First-principles data

C$_{3}$H$_{16}$Cd$_{2}$N$_{2}$O$_{14}$S$_{3}$ (P-1) by r²SCAN+rVV10 -> elastic constant (C11) 44.0 GPa, elastic constant (C12) 27.0 GPa, elastic constant (C13) 15.1 GPa, elastic constant (C22) 58.3 GPa, elastic constant (C23) 21.8 GPa, elastic constant (C33) 60.9 GPa
C$_{5}$H$_{5}$CoN$_{7}$O$_{2}$ (P2$_{1}$/c) by r²SCAN+rVV10 -> other spins edge below the valence band top 0.37 eV, other spins edge above the conduction band bottom 0.42 eV